crystal, space group, theory, remark, formation energy per atom [eV atom⁻¹]
MgPb3Se3Te, "Pmm2, no. 25", SCAN, -, -0.7
Nb-V-Rh compound NbVRh6, "P-6m2, no. 187", DFT-PBEsol, -, -0.5
LaO6PtSb, "P-31m, no. 162", AM05, doubtful: it includes the strain energy of another functional's geometry, -1.7
yttrium gallium tin nitride (Y2Ga2Sn2N), "I4/mmm, no. 139", DFT (r2SCAN), -, -0.5